Computed values

compound  symmetry  case  method  mean surface energy [J/m²]  mean tensile surface stress averaged over directions [N/m]
CuAu-ordered GaSb0.5As0.5 (1 0 0)  #115  GaSb termination above GaAs and, on the other side, GaAs termination above GaSb  r2SCAN+rVV10  0.72  0.5
Si7C  P-43m  (210) surface, ending in Si over 2 Si and, on the other side, ending in Si over SiC  r2SCAN  1.33  2.7